First-principles data

Crystal & Functional & Interfacial distance [angstrom] \\
\hline
Au (111) on top of MgCO$_{3}$ (10$\bar{1}$4) (calcite structure) & r2SCAN+rVV10 & 2.67 \\
Co (0001) on top of NaCl (001) (rock salt structure) & r2SCAN+rVV10 & 2.82 \\
Os(0001) on MgWO4(010) (wolframite structure) & r2SCAN+rVV10 & 2.18 \\
Au (111) on top of Sr$_{2}$TiO$_{4}$ (001) (K2NiF4 structure) & r2SCAN+rVV10 & 2.59 \\
Ni (111) on top of Zr-terminated SrZrO$_{3}$ (101) (orthorhombic perovskite structure) & r2SCAN+rVV10 & 2.09 \\
Pt (001) on top of TiO$_{2}$ (101) (rutile structure) & r2SCAN+rVV10 & 1.64 \\
Cu (111) on top of CdF$_{2}$ (110) (fluorite structure) & r2SCAN+rVV10 & 2.27 \\
Sb(0001) on La2O3(0001) (A-type sesquioxide structure) & r2SCAN+rVV10 & 2.95 \\